[RPBE//rev-vdW-DF2] Mo(CH2CHCH2)(ads) on Mo(110) (remark: the same calculation in rev-vdW-DF2 missed its lab check): formation energy (against Mo(s), CH4(g) and H2(g)) = 3.61 eV